Computed values

| crystal | space group | theory | remark | result |
|---|---|---|---|---|
| rhombohedral PbTa4O11 | R32, no. 155 | r²SCAN | - | high-frequency edge of the phonon DOS 898 1/cm; phonon band centre 360 1/cm; Debye temperature θ_D from the average phonon frequency 690 K; widest gap in the phonon density of states 14 1/cm; ZPE 66.9 meV/atom; specific heat at constant volume at 298 K 0.274 kJ/(kg K) |
| gamma-K2CO3 | - | r²SCAN | - | high-frequency edge of the phonon DOS 1514 1/cm; maximum longitudinal phonon frequency at the Gamma point 1514 1/cm; phonon band centre 436 1/cm; Debye temperature θ_D from the average phonon frequency 836 K; widest gap in the phonon density of states 415 1/cm; ZPE 81.1 meV/atom |
| spodiosite-type Ca2(AsO4)Cl | - | r²SCAN | - | high-frequency edge of the phonon DOS 904 1/cm; maximum longitudinal phonon frequency at the Gamma point 898 1/cm; phonon band centre 334 1/cm; Debye temperature θ_D from the average phonon frequency 640 K; widest gap in the phonon density of states 298 1/cm; ZPE 62.0 meV/atom |
| hexagonal Mg4IrPdSi2 | P-6m2, no. 187 | r²SCAN | - | high-frequency edge of the phonon DOS 394 1/cm; phonon band centre 225 1/cm; Debye temperature θ_D from the average phonon frequency 431 K; widest gap in the phonon density of states 0 1/cm; ZPE 41.8 meV/atom; specific heat at constant volume at 298 K 0.396 kJ/(kg K) |
| orthorhombic NaAl(CO3)(OH)2 | Imma, no. 74 | r²SCAN | - | high-frequency edge of the phonon DOS 3470 1/cm; maximum longitudinal phonon frequency at the Gamma point 3470 1/cm; phonon band centre 763 1/cm; Debye temperature θ_D from the average phonon frequency 1463 K; widest gap in the phonon density of states 1718 1/cm; ZPE 141.9 meV/atom |
| Ba2SiTe2Se2 | P21/m | r2SCAN+rVV10 | - | high-frequency edge of the phonon DOS 422 1/cm; maximum longitudinal phonon frequency at the Gamma point 422 1/cm; phonon band centre 135 1/cm; Debye temperature θ_D from the average phonon frequency 259 K; widest gap in the phonon density of states 164 1/cm; ZPE 25.1 meV/atom |
| FeB-type YPt | Pnma | r²SCAN | - | high-frequency edge of the phonon DOS 188 1/cm; phonon band centre 112 1/cm; Debye temperature θ_D from the average phonon frequency 214 K; widest gap in the phonon density of states 0 1/cm; ZPE 20.8 meV/atom; specific heat at constant volume at 298 K 0.171 kJ/(kg K) |
| monoclinic BiTaS4 | C2/m, no. 12 | r2SCAN+rVV10 | has imaginary modes; may be too low, without LO-TO splitting | high-frequency edge of the phonon DOS 353 1/cm |
| monoclinic ZrTiS4 | P2/m, no. 10 | r2SCAN+rVV10 | - | high-frequency edge of the phonon DOS 375 1/cm; maximum longitudinal phonon frequency at the Gamma point 371 1/cm; phonon band centre 224 1/cm; Debye temperature θ_D from the average phonon frequency 429 K; widest gap in the phonon density of states 0 1/cm; ZPE 41.6 meV/atom |
| tetragonal K2HgO2 | I4/mmm, no. 139 | r²SCAN | - | high-frequency edge of the phonon DOS 696 1/cm; maximum longitudinal phonon frequency at the Gamma point 696 1/cm; phonon band centre 207 1/cm; Debye temperature θ_D from the average phonon frequency 396 K; widest gap in the phonon density of states 295 1/cm; ZPE 38.4 meV/atom |
| CrSnF4 | C2/c | r2SCAN+U | - | high-frequency edge of the phonon DOS 542 1/cm; maximum longitudinal phonon frequency at the Gamma point 542 1/cm; phonon band centre 234 1/cm; Debye temperature θ_D from the average phonon frequency 449 K; widest gap in the phonon density of states 0 1/cm; ZPE 43.5 meV/atom |
| cubic BiRhSe | P213, no. 198 | r²SCAN | - | high-frequency edge of the phonon DOS 227 1/cm; maximum longitudinal phonon frequency at the Gamma point 227 1/cm; phonon band centre 151 1/cm; Debye temperature θ_D from the average phonon frequency 289 K; widest gap in the phonon density of states 23 1/cm; ZPE 28.0 meV/atom |
| K2PdP2 | Cmcm | r2SCAN+rVV10 | - | high-frequency edge of the phonon DOS 505 1/cm; phonon band centre 167 1/cm; Debye temperature θ_D from the average phonon frequency 320 K; widest gap in the phonon density of states 158 1/cm; ZPE 31.0 meV/atom; specific heat at constant volume at 298 K 0.471 kJ/(kg K) |
| triclinic SrFeIrO5 | P-1, no. 2 | r2SCAN+U | may be too low, without LO-TO splitting | high-frequency edge of the phonon DOS 755 1/cm |
| Ru2HfSi | Fm-3m | r²SCAN | - | high-frequency edge of the phonon DOS 356 1/cm; maximum longitudinal phonon frequency at the Gamma point 310 1/cm; phonon band centre 204 1/cm; Debye temperature θ_D from the average phonon frequency 391 K; widest gap in the phonon density of states 0 1/cm; ZPE 37.9 meV/atom |
| tetragonal Cu2CdO4 | I41/a, no. 88 | r²SCAN | - | high-frequency edge of the phonon DOS 696 1/cm; phonon band centre 360 1/cm; Debye temperature θ_D from the average phonon frequency 691 K; widest gap in the phonon density of states 56 1/cm; ZPE 67.0 meV/atom; specific heat at constant volume at 298 K 0.437 kJ/(kg K) |
| monoclinic TlHg5Cl11 | C2/m, no. 12 | r2SCAN+rVV10 | - | high-frequency edge of the phonon DOS 358 1/cm; maximum longitudinal phonon frequency at the Gamma point 358 1/cm; phonon band centre 126 1/cm; Debye temperature θ_D from the average phonon frequency 242 K; widest gap in the phonon density of states 102 1/cm; ZPE 23.5 meV/atom |
| orthorhombic KGaH4 | Pnma, no. 62 | r²SCAN | - | high-frequency edge of the phonon DOS 1904 1/cm; maximum longitudinal phonon frequency at the Gamma point 1904 1/cm; phonon band centre 708 1/cm; Debye temperature θ_D from the average phonon frequency 1358 K; widest gap in the phonon density of states 916 1/cm; ZPE 131.6 meV/atom |
| crednerite CuMnO2 | - | r2SCAN+U | - | high-frequency edge of the phonon DOS 710 1/cm; maximum longitudinal phonon frequency at the Gamma point 705 1/cm; phonon band centre 339 1/cm; Debye temperature θ_D from the average phonon frequency 650 K; widest gap in the phonon density of states 0 1/cm; ZPE 63.0 meV/atom |
| orthorhombic La2BiCuS5 | Pnma, no. 62 | r²SCAN | - | high-frequency edge of the phonon DOS 323 1/cm; phonon band centre 163 1/cm; Debye temperature θ_D from the average phonon frequency 313 K; widest gap in the phonon density of states 0 1/cm; ZPE 30.3 meV/atom; specific heat at constant volume at 298 K 0.297 kJ/(kg K) |
| Nd4S3Br6 | C2/c | r2SCAN+rVV10 | - | high-frequency edge of the phonon DOS 332 1/cm; maximum longitudinal phonon frequency at the Gamma point 332 1/cm; phonon band centre 136 1/cm; Debye temperature θ_D from the average phonon frequency 262 K; widest gap in the phonon density of states 19 1/cm; ZPE 25.4 meV/atom |
| hexagonal AgBiSeS | P63mc, no. 186 | r2SCAN+rVV10 | has imaginary modes | high-frequency edge of the phonon DOS 301 1/cm |
| orthorhombic Ag2GeTe2Se | Cmc21, no. 36 | r2SCAN+rVV10 | may be too low, without LO-TO splitting | high-frequency edge of the phonon DOS 252 1/cm |
| triclinic SrMg2(AsO4)2 | P-1, no. 2 | r²SCAN | - | high-frequency edge of the phonon DOS 925 1/cm; maximum longitudinal phonon frequency at the Gamma point 925 1/cm; phonon band centre 398 1/cm; Debye temperature θ_D from the average phonon frequency 763 K; widest gap in the phonon density of states 199 1/cm; ZPE 74.0 meV/atom |
| orthorhombic Sr4N2Se | Cmcm, no. 63 | r²SCAN | - | high-frequency edge of the phonon DOS 452 1/cm; maximum longitudinal phonon frequency at the Gamma point 452 1/cm; phonon band centre 171 1/cm; Debye temperature θ_D from the average phonon frequency 328 K; widest gap in the phonon density of states 0 1/cm; ZPE 31.8 meV/atom |
| SrCa2RhO5 | Immm | r²SCAN | has imaginary modes; may be too low, without LO-TO splitting | high-frequency edge of the phonon DOS 918 1/cm |
| tetragonal CrNbO4 | I41md, no. 109 | r2SCAN+U | - | high-frequency edge of the phonon DOS 830 1/cm; phonon band centre 393 1/cm; Debye temperature θ_D from the average phonon frequency 754 K; widest gap in the phonon density of states 12 1/cm; ZPE 73.1 meV/atom; specific heat at constant volume at 298 K 0.526 kJ/(kg K) |
| tetragonal Sr3ZnON2 | P4/mmm, no. 123 | r²SCAN | - | high-frequency edge of the phonon DOS 747 1/cm; maximum longitudinal phonon frequency at the Gamma point 744 1/cm; phonon band centre 239 1/cm; Debye temperature θ_D from the average phonon frequency 459 K; widest gap in the phonon density of states 141 1/cm; ZPE 44.5 meV/atom |
| FeGaSbO6 | C2/c | r2SCAN+U | may be too low, without LO-TO splitting | high-frequency edge of the phonon DOS 748 1/cm |
| orthorhombic CdSeO4 | Pmn21, no. 31 | r²SCAN | - | high-frequency edge of the phonon DOS 951 1/cm; maximum longitudinal phonon frequency at the Gamma point 950 1/cm; phonon band centre 370 1/cm; Debye temperature θ_D from the average phonon frequency 710 K; widest gap in the phonon density of states 293 1/cm; ZPE 68.8 meV/atom |
| tetragonal AgCuCdSiS4 | I-4, no. 82 | r²SCAN | - | high-frequency edge of the phonon DOS 525 1/cm; maximum longitudinal phonon frequency at the Gamma point 523 1/cm; phonon band centre 216 1/cm; Debye temperature θ_D from the average phonon frequency 414 K; widest gap in the phonon density of states 92 1/cm; ZPE 40.1 meV/atom |
| rhombohedral Nb2CS2 | R-3m, no. 166 | r2SCAN+rVV10 | - | high-frequency edge of the phonon DOS 603 1/cm; phonon band centre 304 1/cm; Debye temperature θ_D from the average phonon frequency 582 K; widest gap in the phonon density of states 146 1/cm; ZPE 56.5 meV/atom; specific heat at constant volume at 298 K 0.391 kJ/(kg K) |